DFT results

We ran r²SCAN + SOC on BaLa₂PdO₅ (space group P4/mbm, no. 127) and found that its valence-band spin splitting is 0.00 meV, its α (VB spin splitting) is 0.00 eV Å, its energy separation of the spin-split conduction bands is 0.00 meV and its conduction-band spin-splitting coefficient α is 0.00 eV Å.
We ran r²SCAN + SOC on AgHI (space group C2/m, no. 12) and found that its valence-band spin splitting is 0.00 meV, its α (VB spin splitting) is 0.00 eV Å, its energy separation of the spin-split conduction bands is 0.00 meV and its conduction-band spin-splitting coefficient α is 0.00 eV Å.
We ran r²SCAN + SOC on Rb₃Au₂TlSb₂ (space group Pm, no. 6) and found that its valence-band spin splitting is 24 meV, its α (VB spin splitting) is 0.40 eV Å, its energy separation of the spin-split conduction bands is 31 meV and its conduction-band spin-splitting coefficient α is 0.50 eV Å.
When K₅Na₃Br₈ (space group R3̄m, no. 166) is calculated with r²SCAN + SOC, the valence-band spin splitting is 0.00 meV, the α (VB spin splitting) is 0.00 eV Å, the energy separation of the spin-split conduction bands is 0.00 meV and the conduction-band spin-splitting coefficient α is 0.00 eV Å.
When Na₂OsO₅ (space group Cc, no. 9) is calculated with r²SCAN + SOC, the valence-band spin splitting is 0.00 meV and the energy separation of the spin-split conduction bands is 30 meV.
We ran r²SCAN + SOC on CaGeO₃ (space group C2/c, no. 15) and found that its valence-band spin splitting is 0.00 meV, its α (VB spin splitting) is 0.00 eV Å, its energy separation of the spin-split conduction bands is 0.00 meV and its conduction-band spin-splitting coefficient α is 0.00 eV Å.
When K₃In₂RhO₆ (space group C2/m, no. 12) is calculated with r²SCAN + SOC, the valence-band spin splitting is 0.00 meV, the α (VB spin splitting) is 0.00 eV Å, the energy separation of the spin-split conduction bands is 0.00 meV and the conduction-band spin-splitting coefficient α is 0.00 eV Å.
When NaAgF₄ (space group I4/mcm, no. 140) is calculated with r²SCAN + SOC, the valence-band spin splitting is 0.00 meV, the α (VB spin splitting) is 0.00 eV Å, the energy separation of the spin-split conduction bands is 0.00 meV and the conduction-band spin-splitting coefficient α is 0.00 eV Å.